First-principles data

| Crystal | Symmetry | Case | Method | Remark | Formation energy [eV] |
|---|---|---|---|---|---|
| Sc2InGaN4 | R3m | neutral In-on-Ga antisite, 32-atom cell, from the pure elements | DFT (PBEsol) | - | 0.84 |
| Ag4SnSe5 | I4/m, #87 | neutral Ag-on-Sn antisite defect (Ag_Sn), 40-atom cell, from the pure elements | optPBE-vdW | doubtful: it includes the strain energy of another functional's geometry | 1.04 |
| SrCoRuGe2 | I-4m2, #119 | neutral Co vacancy (V_Co), 25-atom cell, from the pure elements | DFT (PBEsol) | - | 1.44 |
| Pd5Ag2Te | I4mm | neutral Ag-on-Pd antisite (12-fold site), 32-atom cell, from the pure elements | PET-MAD-S 1.6 (machine-learned potential) | - | 0.35 |
| MnZnSnSe4 | Imma, #74 | neutral Sn-on-Se antisite defect (Sn_Se) (next to 2 Mn, 1 Sn and 1 Zn), 28-atom cell, from the pure elements | r2SCAN meta-GGA | - | 2.07 |
| ordered Sc0.5In0.5N | C2/c, #15 | neutral interstitial N (N_i), 32-atom cell, from the pure elements | DFT (PBEsol) | - | 3.40 |
| W3MoN4 | Pmn21 | neutral B interstitial, 32-atom cell, from the pure elements | PET-MAD-S 1.6 (machine-learned potential) | - | 2.41 |
| MgHf4S8 | C2/m, #12 | neutral Mg-on-Hf antisite defect (Mg_Hf) (site 1 of 2), 26-atom cell, from the pure elements | SevenNet-0 (machine-learned potential) | - | 0.71 |